We ran WC on PbFe3Ge2 (P6/mmm, hexagonal) (remark: doubtful: it includes the strain energy of another functional's geometry) and found that its mixing energy relative to FeGe and FePb in the P6/mmm structure is 7.297 meV per atom.